Calculated properties

Task: estimate the DFT (r2SCAN) result for Cl on O's site next to Zn on Cu's site in Cu2O [Pn-3m] (charge 0) (remark: such values missed their lab check, which had only other elements).
Answer: initial-state Cu 2p core-level binding-energy shift relative to the perfect crystal, averaged over 2 atoms 3.7 Å from the defect center 0.07 eV, Cu 2p binding energy shift relative to defect-free bulk in the initial-state approximation (single atom 3.9 Å from the defect centre) -0.20 eV, initial-state Cu 2p core-level binding-energy shift relative to the perfect crystal, averaged over 2 atoms 4.0 Å from the defect center -0.53 eV, Cu 2p binding energy shift relative to defect-free bulk in the initial-state approximation (single atom 4.3 Å from the defect centre) 0.12 eV and Cu 2p binding energy shift relative to defect-free bulk in the initial-state approximation (single atom 4.6 Å from the defect centre) 0.15 eV

Q: What does LDA + Landauer transport give for cobalt substituting for Si at the Σ9 (221)[1-10] symmetric tilt grain boundary in fluorite CoSi2 (2.36 solute atoms/nm²) (remark: the same calculation in r2SCAN missed its lab check on pure metals' clean boundaries; a lower, rearranged form isn't counted; what a magnetic solute adds depends strongly on the functional; the functionals differ on the solute's moment; may not be converged; its magnetic state is unsure)?
A: The increase in resistance-area product over the clean boundary is 0.78 fΩ m², the Sharvin-corrected specific resistance is 2.65 fΩ m², the mean electron reflection probability is 68.6 % and the areal Landauer conductance is 0.2586 ×10¹⁵ S/m².

Q: What does r2SCAN-D4//ωB97X-D3(BJ) give for the reactant adduct in the vapor-phase protolysis step Ta(CH3)3Cl2 + PH3 → Ta(CH3)2(PH2)Cl2 + CH4 (S = 0) (remark: not checked against measurements)?
A: The relative enthalpy at 298 K (vs. separated reactants) is 1.4 kJ mol⁻¹.

Task: estimate the DFT-PBEsol result for anatase TiO2 with 1 Gd for Ti and 1 Ta for Ti in 16 formula units (lowest arrangement found, stress-free, space group P1, the ideal anatase cell's axes a ≤ b, single domain at 0 K and fixed strain) (remark: the same calculation in r2SCAN+rVV10 missed its lab check; the cell is polar, so this may be a frozen ferroelectric's response).
Answer: smallest principal value of the zero-frequency dielectric tensor 29.8, middle principal value of the diagonalised static permittivity tensor 55.2 and largest principal component of the total (electronic + ionic) static dielectric tensor 63.6